Simulation summary

| compound | symmetry | case | method | result |
|---|---|---|---|---|
| AuAsTe₄ (0 1 0) surface | C2/m, monoclinic | 4.2-Å-thick slab | PET-OMat-S (machine-learned potential) | surface energy 0.2 J/m² |
| Ti2MnIn | P4/mmm | (110) surface, 4.3 Å film | r2SCAN | density of states within about 0.2 eV of the Fermi level 0.759 states/eV per atom |